We ran r2SCAN meta-GGA on an isolated Si solute atom in Mn2Al3 (P4132, no. 213) (remark: it replaces Mn; with a chemical potential of -0.49 eV for the replaced atom) and found that its ΔH_sol (elemental solute reference) is 0.23 eV. When a Br atom occupying a Te lattice site (BrTe) in Cs2Te3 (Cmc21, no. 36) (8b (0.25 0.33 0.85), allowed μi giving the lowest defect E_form) is calculated with r²SCAN+rVV10 with HSE06 band edges, the midgap formation energy is 0.53 eV. When a Ni atom occupying a Zn lattice site (NiZn) in ZnAlON (Pmc21, no. 26) is calculated with r²SCAN with HSE06 band edges (remark: further charges may be stable), the number of unpaired electrons in the +1 charge state is 3, the number of unpaired electrons in the 0 charge state is 2 and the number of unpaired electrons in the -1 charge state is 1. We ran r²SCAN+rVV10 on the (11-20) surface of AgInTeSe (R3m) (ending in AgInTeSe over AgInTeSe) and found that its isotropic surface stress f (tensile positive) is 0.8 N/m.